Calculated properties

CaRu2Si2 (I4/mmm, no. 139) was studied in r2SCAN, where its states at the Fermi level per eV per atom of its element (Ca 3d) equals 0.18, its states at the Fermi level per eV per atom of its element (Ru 4d) equals 0.39 and its states at the Fermi level per eV per atom of its element (Si 3p) equals 0.16.
La2Ni3Rh (R-3m) was studied in r2SCAN, where its states at the Fermi level per eV per atom of its element (La 5d) equals 0.45, its states at the Fermi level per eV per atom of its element (La 4f) equals 0.061, its states at the Fermi level per eV per atom of its element (Ni 3d) equals 0.55 and its states at the Fermi level per eV per atom of its element (Rh 4d) equals 0.41.
ErCuSn (P6_3/mmc, no. 194) was studied in r2SCAN, where its states at the Fermi level per eV per atom of its element (Er 5d) equals 0.53, its states at the Fermi level per eV per atom of its element (Cu 3d) equals 0.086, its states at the Fermi level per eV per atom of its element (Sn 5s) equals 0.008 and its states at the Fermi level per eV per atom of its element (Sn 5p) equals 0.16.
Ba2Ga4Al (P2_1/m, no. 11) was studied in r2SCAN, where its states at the Fermi level per eV per atom of its element (Ba 5d) equals 0.38, its states at the Fermi level per eV per atom of its element (Ga 4s) equals 0.046, its states at the Fermi level per eV per atom of its element (Ga 4p) equals 0.29 and its states at the Fermi level per eV per atom of its element (Al 3p) equals 0.38.
Ti6Sb2N (P-3m1) was studied in r2SCAN, where its states at the Fermi level per eV per atom of its element (Ti 3d) equals 1.23, its states at the Fermi level per eV per atom of its element (Sb 5s) equals 0.022, its states at the Fermi level per eV per atom of its element (Sb 5p) equals 0.16 and its states at the Fermi level per eV per atom of its element (N 2p) equals 0.11.
Gd2Ir2Be (Immm, no. 71) was studied in r2SCAN, where its states at the Fermi level per eV per atom of its element (Gd 5d) equals 0.46, its states at the Fermi level per eV per atom of its element (Gd 4f) equals 0.026 and its states at the Fermi level per eV per atom of its element (Ir 5d) equals 0.26.
Pd5Pt4In4 (I4/m) was studied in r2SCAN, where its states at the Fermi level per eV per atom of its element (Pd 4d) equals 0.30, its states at the Fermi level per eV per atom of its element (Pt 5d) equals 0.39, its states at the Fermi level per eV per atom of its element (In 5s) equals 0.077 and its states at the Fermi level per eV per atom of its element (In 5p) equals 0.27.
Within r2SCAN, BaPt2Ge2 (C2/m, no. 12) is found to have a states at the Fermi level per eV per atom of its element (Ba 5d) of 0.21, a states at the Fermi level per eV per atom of its element (Pt 5d) of 0.23, a states at the Fermi level per eV per atom of its element (Ge 4s) of 0.058 and a states at the Fermi level per eV per atom of its element (Ge 4p) of 0.31.
Within r2SCAN+rVV10, Cs2Pa2PuTe6 (C2/m, no. 12) is found to have a states at the Fermi level per eV per atom of its element (Pa 6d) of 0.27, a states at the Fermi level per eV per atom of its element (Pa 5f) of 1.24, a states at the Fermi level per eV per atom of its element (Pu 6d) of 0.15, a states at the Fermi level per eV per atom of its element (Pu 5f) of 2.36, a states at the Fermi level per eV per atom of its element (Te 5s) of 0.002 and a states at the Fermi level per eV per atom of its element (Te 5p) of 0.021.
La2Pt3Sb (Fmmm) was studied in r2SCAN, where its states at the Fermi level per eV per atom of its element (La 5d) equals 0.26, its states at the Fermi level per eV per atom of its element (La 4f) equals 0.031, its states at the Fermi level per eV per atom of its element (Pt 5d) equals 0.11, its states at the Fermi level per eV per atom of its element (Sb 5s) equals 0.005 and its states at the Fermi level per eV per atom of its element (Sb 5p) equals 0.17.
Within r2SCAN, CaLa5Sn3 (P6_3/mcm, no. 193) is found to have a states at the Fermi level per eV per atom of its element (Ca 3d) of 0.33, a states at the Fermi level per eV per atom of its element (La 5d) of 0.68, a states at the Fermi level per eV per atom of its element (La 4f) of 0.077, a states at the Fermi level per eV per atom of its element (Sn 5s) of 0.016 and a states at the Fermi level per eV per atom of its element (Sn 5p) of 0.16.
Within r2SCAN, MgZn3Al (P2_1/m, no. 11) is found to have a states at the Fermi level per eV per atom of its element (Zn 3d) of 0.008 and a states at the Fermi level per eV per atom of its element (Al 3p) of 0.30.
Within r2SCAN, Zr2AgN (Cmcm, no. 63) is found to have a states at the Fermi level per eV per atom of its element (Zr 4d) of 0.51, a states at the Fermi level per eV per atom of its element (Ag 4d) of 0.042 and a states at the Fermi level per eV per atom of its element (N 2p) of 0.061.
W3MoTe2Se2S4 (P3m1, no. 156) was studied in r2SCAN+rVV10, where its states at the Fermi level per eV per atom of its element (W 5d) equals 0.015, its states at the Fermi level per eV per atom of its element (Mo 4d) equals 0.20, its states at the Fermi level per eV per atom of its element (Te 5s) equals 0.00, its states at the Fermi level per eV per atom of its element (Te 5p) equals 0.20, its states at the Fermi level per eV per atom of its element (Se 4p) equals 0.00 and its states at the Fermi level per eV per atom of its element (S 3p) equals 0.007.
YPtGe (Imm2) was studied in r2SCAN, where its states at the Fermi level per eV per atom of its element (Y 4d) equals 0.36, its states at the Fermi level per eV per atom of its element (Pt 5d) equals 0.18, its states at the Fermi level per eV per atom of its element (Ge 4s) equals 0.018 and its states at the Fermi level per eV per atom of its element (Ge 4p) equals 0.28.
ScAg3Al2 (P63/mmc) was studied in r2SCAN, where its states at the Fermi level per eV per atom of its element (Sc 3d) equals 0.96, its states at the Fermi level per eV per atom of its element (Ag 4d) equals 0.059 and its states at the Fermi level per eV per atom of its element (Al 3p) equals 0.32.
Ag3CrTi3S8 (R-3m, no. 166) was studied in r2SCAN, where its states at the Fermi level per eV per atom of its element (Ag 4d) equals 0.011, its states at the Fermi level per eV per atom of its element (Cr 3d) equals 0.071, its states at the Fermi level per eV per atom of its element (Ti 3d) equals 0.78 and its states at the Fermi level per eV per atom of its element (S 3p) equals 0.059.
Y5SbSe4 (Immm, no. 71) was studied in r2SCAN+rVV10, where its states at the Fermi level per eV per atom of its element (Y 4d) equals 0.78, its states at the Fermi level per eV per atom of its element (Sb 5s) equals 0.007, its states at the Fermi level per eV per atom of its element (Sb 5p) equals 0.12 and its states at the Fermi level per eV per atom of its element (Se 4p) equals 0.077.
Within r2SCAN, SrYPt2 (Pmn2_1, no. 31) is found to have a states at the Fermi level per eV per atom of its element (Sr 4d) of 0.34, a states at the Fermi level per eV per atom of its element (Y 4d) of 0.46 and a states at the Fermi level per eV per atom of its element (Pt 5d) of 0.094.
Sc2InO (Cmcm, no. 63) was studied in r2SCAN, where its states at the Fermi level per eV per atom of its element (Sc 3d) equals 0.60, its states at the Fermi level per eV per atom of its element (In 5s) equals 0.021, its states at the Fermi level per eV per atom of its element (In 5p) equals 0.34 and its states at the Fermi level per eV per atom of its element (O 2p) equals 0.025.
Zr6FeAl2H10 (P-62c, no. 190) was studied in r2SCAN, where its states at the Fermi level per eV per atom of its element (Zr 4d) equals 0.66, its states at the Fermi level per eV per atom of its element (Fe 3d) equals 0.63, its states at the Fermi level per eV per atom of its element (Al 3p) equals 0.14 and its states at the Fermi level per eV per atom of its element (H 1s) equals 0.012.
Cu3AgAu4 (Pmma, no. 51) was studied in r2SCAN, where its states at the Fermi level per eV per atom of its element (Cu 3d) equals 0.097, its states at the Fermi level per eV per atom of its element (Ag 4d) equals 0.051 and its states at the Fermi level per eV per atom of its element (Au 5d) equals 0.074.
Within r2SCAN, CaSc3Ru2 (P4/mmm, no. 123) is found to have a states at the Fermi level per eV per atom of its element (Ca 3d) of 0.66, a states at the Fermi level per eV per atom of its element (Sc 3d) of 0.47 and a states at the Fermi level per eV per atom of its element (Ru 4d) of 0.19.
Ta5Ru6Sn (P2/m, no. 10) was studied in r2SCAN, where its states at the Fermi level per eV per atom of its element (Ta 5d) equals 0.64, its states at the Fermi level per eV per atom of its element (Ru 4d) equals 0.42, its states at the Fermi level per eV per atom of its element (Sn 5s) equals 0.014 and its states at the Fermi level per eV per atom of its element (Sn 5p) equals 0.15.
PuGe3 (Pm-3m, no. 221) was studied in r2SCAN, where its states at the Fermi level per eV per atom of its element (Pu 6d) equals 0.23, its states at the Fermi level per eV per atom of its element (Pu 5f) equals 1.91, its states at the Fermi level per eV per atom of its element (Ge 4s) equals 0.051 and its states at the Fermi level per eV per atom of its element (Ge 4p) equals 0.27.
Nb4As3 (Cmcm, no. 63) was studied in r2SCAN, where its states at the Fermi level per eV per atom of its element (Nb 4d) equals 0.77, its states at the Fermi level per eV per atom of its element (As 4s) equals 0.012 and its states at the Fermi level per eV per atom of its element (As 4p) equals 0.090.
Within r2SCAN, Sc2NiS (Cmcm, no. 63) is found to have a states at the Fermi level per eV per atom of its element (Sc 3d) of 0.94, a states at the Fermi level per eV per atom of its element (Ni 3d) of 0.60 and a states at the Fermi level per eV per atom of its element (S 3p) of 0.063.
Within r2SCAN, CaLaNi2Ge4 (Amm2, no. 38) is found to have a states at the Fermi level per eV per atom of its element (Ca 3d) of 0.23, a states at the Fermi level per eV per atom of its element (La 5d) of 0.47, a states at the Fermi level per eV per atom of its element (La 4f) of 0.078, a states at the Fermi level per eV per atom of its element (Ni 3d) of 0.51, a states at the Fermi level per eV per atom of its element (Ge 4s) of 0.047 and a states at the Fermi level per eV per atom of its element (Ge 4p) of 0.27.
Zr6As2O (C2/m, no. 12) was studied in r2SCAN, where its states at the Fermi level per eV per atom of its element (Zr 4d) equals 0.72, its states at the Fermi level per eV per atom of its element (As 4s) equals 0.011, its states at the Fermi level per eV per atom of its element (As 4p) equals 0.061 and its states at the Fermi level per eV per atom of its element (O 2p) equals 0.065.
UNi2Si2 (I4/mmm) was studied in r2SCAN, where its states at the Fermi level per eV per atom of its element (U 6d) equals 0.37, its states at the Fermi level per eV per atom of its element (U 5f) equals 1.08, its states at the Fermi level per eV per atom of its element (Ni 3d) equals 0.43 and its states at the Fermi level per eV per atom of its element (Si 3p) equals 0.17.
Within r2SCAN, Y4Ag2AuAl (R-3m, no. 166) is found to have a states at the Fermi level per eV per atom of its element (Y 4d) of 0.85, a states at the Fermi level per eV per atom of its element (Ag 4d) of 0.078, a states at the Fermi level per eV per atom of its element (Au 5d) of 0.052 and a states at the Fermi level per eV per atom of its element (Al 3p) of 0.49.
Within r2SCAN+rVV10, MnCr2GeTe6 (R3, no. 146) is found to have a states at the Fermi level per eV per atom of its element (Mn 3d) of 0.25, a states at the Fermi level per eV per atom of its element (Cr 3d) of 0.26, a states at the Fermi level per eV per atom of its element (Ge 4s) of 0.10, a states at the Fermi level per eV per atom of its element (Ge 4p) of 0.089, a states at the Fermi level per eV per atom of its element (Te 5s) of 0.018 and a states at the Fermi level per eV per atom of its element (Te 5p) of 0.29.